N12 run on Cr3Mn3O8 [C2/m, #12], Ta at the Cr position (site 1 of 2), substitution level 1/6 (remark: not the ground state; doubtful: the moment doesn't fit the electron count, so bands are partly filled on this k-mesh) finished: total spin moment m_s of the cell = 44.05 μ_B, largest local magnetic moment (spin contribution) = 4.339 μ_B
DFT (PBEsol) run on scheelite-type strontium molybdate, Rb at the Sr position, substitution level 1/4 (remark: doubtful: it relaxed to a cell whose proportions differ from the given one's by over 8%) finished: total spin moment m_s of the cell = 0.999 μ_B, largest local magnetic moment (spin contribution) = 0.081 μ_B
r²SCAN+rVV10 run on alpha-nickel molybdate, Nb at the Mo position (site 2 of 2), x_Nb = 12.5% finished: total spin moment m_s of the cell = 15 μ_B, largest local magnetic moment (spin contribution) = 1.653 μ_B
r2SCAN meta-GGA run on potassium manganese chloride (KMnCl3) [I4/mcm, #140], Br at the Cl position (2-fold site), substitution level 1/24 finished: total spin moment m_s of the cell = 0.000 μ_B, largest local magnetic moment (spin contribution) = 4.508 μ_B
mBJ run on zinc silicate-II, Pt at the Si position, substitution level 1/4 finished: total spin moment m_s of the cell = 2 μ_B, largest local magnetic moment (spin contribution) = 0.936 μ_B
r²SCAN+D3(BJ) run on LiCa4B3N6 [Im-3m, #229], neutral vacancy on the B sublattice, supercell of 28 atoms finished: total spin moment m_s of the cell = 1 μ_B, largest local magnetic moment (spin contribution) = 0.320 μ_B
optB88-vdW run on Ba2BiNbO6 [R3], neutral Nb interstitial, 30-atom cell (remark: doubtful) finished: total spin moment m_s of the cell = 0.124 μ_B, largest local magnetic moment (spin contribution) = 0.055 μ_B
r²SCAN+D3(BJ) run on CaH2O2-II, neutral vacancy on the H sublattice (site 2 of 2), supercell of 40 atoms finished: total spin moment m_s of the cell = 1 μ_B, largest local magnetic moment (spin contribution) = 0.791 μ_B
r²SCAN+D3(BJ) run on Cs2PoAt6 [Fm-3m, #225], Al at the Po position, substitution level 1/4 (remark: doubtful) finished: total spin moment m_s of the cell = 0.000 μ_B, largest local magnetic moment (spin contribution) = 0.000 μ_B
mTASK run on scheelite scandium vanadate, Ti at the vanadium position, substitution level 1/8 finished: total spin moment m_s of the cell = 1 μ_B, largest local magnetic moment (spin contribution) = 0.131 μ_B
r2SCAN meta-GGA run on Cs2PtF6 [Fm-3m], Cu substituting for Pt, 1 in 4 (remark: doubtful: the moment doesn't fit the electron count, so bands are partly filled on this k-mesh) finished: total spin moment m_s of the cell = 1.548 μ_B, largest local magnetic moment (spin contribution) = 0.896 μ_B
DFT (PBEsol) run on chalcopyrite magnesium germanium phosphide, Hf at the Mg position, substitution level 1/8 (remark: doubtful) finished: total spin moment m_s of the cell = 0.415 μ_B, largest local magnetic moment (spin contribution) = 0.100 μ_B
DFT (PBEsol) run on LiInSi2O6 [C2/c], Sb substituting for Si, 1 in 8 finished: total spin moment m_s of the cell = 1 μ_B, largest local magnetic moment (spin contribution) = 0.226 μ_B
DFT (PBEsol) run on RbCdIrCl6 [P312, #149], neutral vacancy on the Cl sublattice, supercell of 27 atoms finished: total spin moment m_s of the cell = 1 μ_B, largest local magnetic moment (spin contribution) = 0.556 μ_B
WC run on Cd5B3O9F [Cm, #8], neutral vacancy on the Cd sublattice (next to 2 F and 4 O), supercell of 36 atoms finished: total spin moment m_s of the cell = 2.001 μ_B, largest local magnetic moment (spin contribution) = 0.166 μ_B
HSE06 hybrid DFT run on InAsS3, Si at the As position in a sheet, substitution level 1/4 (remark: doubtful) finished: total spin moment m_s of the cell = 0.000 μ_B, largest local magnetic moment (spin contribution) = 0.000 μ_B
r²SCAN+D3(BJ) run on Ca2RuAg3O6 [C2/m, #12], Cd at the Ag position (3-fold site), substitution level 1/9 (remark: not the ground state) finished: total spin moment m_s of the cell = 8 μ_B, largest local magnetic moment (spin contribution) = 1.729 μ_B
r²SCAN+D3(BJ) run on I [P2/c], neutral H interstitial, 32-atom cell finished: total spin moment m_s of the cell = 0.999 μ_B, largest local magnetic moment (spin contribution) = 0.221 μ_B
DFT (PBEsol) run on In2Ge2O7 [Fd-3m], W substituting for Ge, 1 in 8 (remark: doubtful) finished: total spin moment m_s of the cell = 0.445 μ_B
DFT (PBEsol) run on β-silicon nitride [P63/m, #176], Cd at the Si position, substitution level 1/18 (remark: doubtful: the moment doesn't fit the electron count, so bands are partly filled on this k-mesh) finished: total spin moment m_s of the cell = 1.553 μ_B, largest local magnetic moment (spin contribution) = 0.316 μ_B
DFT (PBEsol) run on Al2PSb [I-42d], Sn substituting for Sb, 1 in 16 (remark: doubtful: the moment doesn't fit the electron count, so bands are partly filled on this k-mesh) finished: total spin moment m_s of the cell = 0.746 μ_B, largest local magnetic moment (spin contribution) = 0.105 μ_B
DFT-LDA run on Ga2Al5Sb7 [R3m, #160], Pb at the Al position (site 3 of 5), x_Pb = 20% (remark: doubtful) finished: total spin moment m_s of the cell = 0.105 μ_B, largest local magnetic moment (spin contribution) = 0.035 μ_B
mTASK run on AuAlS2 [P42/m, #84], neutral vacancy on the Al sublattice, supercell of 32 atoms finished: total spin moment m_s of the cell = 2.999 μ_B, largest local magnetic moment (spin contribution) = 0.388 μ_B
DFT (PBEsol) run on CaMn2SnO6 [R3, #146], In at the Sn position, substitution level 1/4 finished: total spin moment m_s of the cell = 31 μ_B, largest local magnetic moment (spin contribution) = 3.498 μ_B
DFT (PBEsol) run on CaTiGeO5 [C2/c, #15], In at the Ti position, substitution level 1/4 finished: total spin moment m_s of the cell = 1 μ_B, largest local magnetic moment (spin contribution) = 0.175 μ_B
DFT (PBEsol) run on HNiOF [R3m, #160], Bi at the Ni position, substitution level 1/7 finished: total spin moment m_s of the cell = 11 μ_B, largest local magnetic moment (spin contribution) = 1.517 μ_B
r2SCAN meta-GGA run on CuAu-type copper indium sulfide, Mn at the Cu position, substitution level 1/8 (remark: doubtful: the moment doesn't fit the electron count, so bands are partly filled on this k-mesh) finished: total spin moment m_s of the cell = 4.963 μ_B, largest local magnetic moment (spin contribution) = 4.305 μ_B
r²SCAN+rVV10 run on Sc4Al3N7 [Cm], neutral Al vacancy (site 3 of 3), 42-atom cell (remark: doubtful: the moment doesn't fit the electron count, so bands are partly filled on this k-mesh) finished: total spin moment m_s of the cell = 1.518 μ_B, largest local magnetic moment (spin contribution) = 0.378 μ_B
r2SCAN meta-GGA run on Tl2MnSnTe4 [I-42m], neutral Sn vacancy, 32-atom cell (remark: not the ground state) finished: total spin moment m_s of the cell = 16 μ_B, largest local magnetic moment (spin contribution) = 4.470 μ_B
EV93 run on BaCu3O4 [Cmmm, #65], Te at the Cu position (site 2 of 2), substitution level 1/12 finished: total spin moment m_s of the cell = 2.962 μ_B, largest local magnetic moment (spin contribution) = 0.473 μ_B
r2SCAN meta-GGA run on Ni6InSn [P4/mmm, #123], neutral vacancy on the Ni sublattice (next to 8 Ni and 4 Sn), supercell of 32 atoms (remark: doubtful) finished: total spin moment m_s of the cell = 4.237 μ_B
r²SCAN+rVV10 run on Cu3TaS3Te [R3m, #160], Mn at the Cu position, substitution level 1/12 finished: total spin moment m_s of the cell = 4 μ_B, largest local magnetic moment (spin contribution) = 3.725 μ_B